crystal, space group, method, bulk modulus B0 [GPa]
Sc3Zr4Ir4Cu3Sn3Sb4, "C2, No. 5", r²SCAN, 125
Pd5Sn, "Cmmm, No. 65", r²SCAN, 172
K2ZnO2, "Ibam, No. 72", r²SCAN+rVV10, 55
GdWO4Cl, "C2/m, No. 12", r²SCAN, 75